Computed values

rev-vdW-DF2 predicts that the reaction Ta(CH3OH)N* → TaN* + CH3OH* on N-terminated ε-TaN(10-11) has a breaking Ta-O bond distance at the TS of 3.25 Å, an imaginary frequency of the transition state (magnitude, rigid slab) of 114 cm-1, a total net Bader charge of the adsorbed species in the TS geometry of -0.51 e and an E_ZPE(TS) − E_ZPE(IS) of -0.04 eV.